DFT results

| formula | case | method | remark | result |
|---|---|---|---|---|
| amorphous SiO2 with 4.1 Si-CH3 per nm² | reaction aniline → NHPh* + H* (by N-H scission, opening one of the surface's Si-O bonds), 1.45 nm² cell, gas at 10 Pa | transition-state theory on rev-vdW-DF2//r2SCAN+rVV10 | this method missed its lab check on sticking probabilities; may include the release of crowding strain; one patch of a glass that a learned potential made; the saddle covers only part of the step; the slab may have a lower form | Arrhenius activation energy of the reaction from the adsorbed state (250 °C) 1.18 eV; log10 of the rate constant of the reaction from the adsorbed state in s⁻¹ (250 °C) 0.2; log10 of the reverse rate constant in s⁻¹ (250 °C) 6.1; log10 of the forward rate per site in s⁻¹, ignoring the reverse reaction (250 °C) -6.1 |
| clean TiN(100) surface | reaction [C4H7O]* + Hf(NMe2)4 → NMe2* + [C4H7O]Hf(NMe2)3* (Hf(NMe2)4 = tetrakis(dimethylamido)hafnium) at a full inhibitor layer of butanal (bound by butanal → C4H7O* + ½ H2; 5.6 per nm²), 1.78 nm² slab cell, gas phase at 10 Pa | transition-state theory on r2SCAN+rVV10 | not checked against measurements; from a constrained structure, not a true saddle; with estimated vibrations | Arrhenius activation energy of the reaction from the adsorbed state (250 °C) 3.34 eV; log10 of the prefactor of the reaction from the adsorbed state in s⁻¹ (250 °C) 7.8; log10 of the rate constant of the reaction from the adsorbed state in s⁻¹ (250 °C) -24.3; log10 of the reaction probability per collision (250 °C) -38.1 |
| a-Si₃N₄ with an areal density of 4.3 per nm² for NH₂ and 4.3 per nm² for NH | reaction N-H* + WF6 → N-WF5* + HF at a full inhibitor layer of acetic acid (bound by AcOH + NH2* → C2H3O2* + NH3; 4.3 per nm²), less one molecule per cell,, 1.16 nm² slab cell, gas phase at 10 Pa | transition-state theory on HSE06-D3(BJ)//r2SCAN+rVV10 | not checked against measurements; its edge-sharing tetrahedra may be unusually reactive; one patch of a glass that a learned potential made; the slab has a lower form; with estimated vibrations | Arrhenius activation energy of the reaction from the adsorbed state (400 °C) 1.22 eV; log10 of the rate constant of the reaction from the adsorbed state in s⁻¹ (400 °C) 4.1; log10 of the reverse rate constant in s⁻¹ (400 °C) 1.0; Arrhenius activation energy of desorption of the gaseous product (400 °C) 0.48 eV; log10 of the rate constant of desorption of the gaseous product in s⁻¹ (400 °C) 11.7; log10 of the reaction probability per collision (400 °C) -8.2 |
| hydroxylated monoclinic ZrO₂(1̄11) with 4.5 bridging OH nm⁻² | reaction O-H* + Ru(EtCp)2 → O-Ru(EtCp)* + EtCpH (Ru(EtCp)2 = bis(ethylcyclopentadienyl)ruthenium) at a full inhibitor layer of 3-hexyne (bound by hexyne + H* → C6H11*; 3.0 per nm²), less one molecule per cell,, 1.33 nm² slab cell, gas phase at 10 Pa | transition-state theory on HSE06-D3(BJ)//r2SCAN+rVV10 | not checked against measurements; the reference layer relaxed to a lower form; with estimated vibrations | Arrhenius activation energy of the reaction from the adsorbed state (250 °C) 2.17 eV; log10 of the rate constant of the reaction from the adsorbed state in s⁻¹ (250 °C) -8.4; log10 of the reverse rate constant in s⁻¹ (250 °C) 12.7; Arrhenius activation energy of desorption of the gaseous product (250 °C) 0.91 eV; log10 of the rate constant of desorption of the gaseous product in s⁻¹ (250 °C) 11.2; log10 of the reaction probability per collision (250 °C) -21.5 |
| pristine Mo(110) | reaction Ru(tmm)(CO)3 → C7H5O3Ru* + H* (by C-H scission; Ru(tmm)(CO)3 = tricarbonyl(trimethylenemethane)ruthenium), 1.12 nm² slab cell, gas phase at 10 Pa | transition-state theory on optB88-vdW//r2SCAN+rVV10 | r2SCAN+rVV10 missed its lab check on sticking probabilities; the adsorbed molecule has a nearly broken bond; with estimated vibrations | Arrhenius activation energy of the reaction from the adsorbed state (250 °C) 0.47 eV; log10 of the rate constant of the reaction from the adsorbed state in s⁻¹ (250 °C) 8.8 |
| W native oxide, modeled as a-WO₃ with 4.1 OH/nm² | reaction O-H* + HfCl4 → O-HfCl3* + HCl, 1.46 nm² slab cell, gas phase at 10 Pa | transition-state theory on optB88-vdW//r2SCAN+rVV10 | r2SCAN+rVV10 missed its lab check on sticking probabilities; one patch of a glass that a learned potential made | Arrhenius activation energy of the reaction from the adsorbed state (250 °C) 0.33 eV; log10 of the rate constant of the reaction from the adsorbed state in s⁻¹ (250 °C) 9.5; log10 of the reverse rate constant in s⁻¹ (250 °C) 10.8; log10 of the reaction probability per collision (250 °C) 0.0 |
| amorphous Al₂O₃ surface with an OH density of 7.2 nm⁻² | reaction [C6H6N]* + MoCl5 → Cl* + [C6H6N]MoCl4 at a full inhibitor layer of aniline (bound by aniline + OH* → C6H6N* + H2O; 4.5 per nm²), 1.11 nm² slab cell, gas phase at 10 Pa | transition-state theory on r2SCAN+rVV10 | not checked against measurements; a higher saddle may lie on the way; from a constrained structure, not a true saddle; one patch of a glass that a learned potential made; the constraint may raise the top; the slab has a lower form; with estimated vibrations | Arrhenius activation energy of the reaction from the adsorbed state (400 °C) 2.37 eV; log10 of the prefactor of the reaction from the adsorbed state in s⁻¹ (400 °C) 10.3; log10 of the rate constant of the reaction from the adsorbed state in s⁻¹ (400 °C) -7.4; log10 of the reaction probability per collision (400 °C) -20.2 |
| bare W(110) | reaction HfCl4 → HfCl3* + Cl* at a full inhibitor layer of (dimethylamino)dimethyl(octyl)silane (bound by SiMe2(nOct)(NMe2) → SiC11H26N* + CH3*; 1.3 per nm²), 1.48 nm² cell, gas at 10 Pa | transition-state theory on r2SCAN+rVV10 | not checked against measurements; from a constrained structure, not a true saddle; the top may be a constrained point on the way into the layer; with estimated vibrations | Arrhenius activation energy of the reaction from the adsorbed state (250 °C) 0.59 eV; log10 of the prefactor of the reaction from the adsorbed state in s⁻¹ (250 °C) 12.1; log10 of the rate constant of the reaction from the adsorbed state in s⁻¹ (250 °C) 6.4; log10 of the reverse rate constant in s⁻¹ (250 °C) -2.0; log10 of the forward rate per site in s⁻¹, ignoring the reverse reaction (250 °C) -1.9 |